DFT results

## AgGaTe2(101) [I-42d] covered by Mn2Au(001) [I4/mmm]
r2SCAN+rVV10 results
d_min (film–substrate): 2.69 Å
interfacial dipole: -0.78 eV